Calculated properties

When an O vacancy with added 2 H near the interface of amorphous HfO2 on amorphous SiO2 (0.8 Å into the amorphous SiO2 from interface 1) is calculated with DFT-HSE06 (remark: one site in one model; a metastable level; this method missed its lab check), the (+2/+1) charge transition level above the VBM of amorphous HfO2 is 4.71 eV and the (+1/0) charge transition level above the VBM of amorphous HfO2 is 1.34 eV.
When interstitial O near the interface of amorphous HfO2 on amorphous Al2O3 (1.7 Å into the amorphous Al2O3 from interface 1, bonded to 2 Al + 1 Hf at charge +2, bonded to 3 Al at charge -2) is calculated with TASK (remark: one site in one model; a metastable level in HSE06; its depth differs with its charge; the same calculation in HSE06 missed its lab check), the (0/-1) charge transition level above the VBM of amorphous HfO2 is 1.42 eV.